Simulation summary

LaAl5 (space group Cmcm) by DFT (r2SCAN) => magnetic moment 0.00 μ_B/atom
Nb2VC2 (space group C2/m) by DFT (r2SCAN) => magnetic moment 0.00 μ_B/atom
CaPb2O2Br2 (space group Pnma) by optB86b-vdW => magnetic moment 0.00 μ_B/atom
MgAs2O6 (space group P-31m) by DFT (r2SCAN) => magnetic moment 0.00 μ_B/atom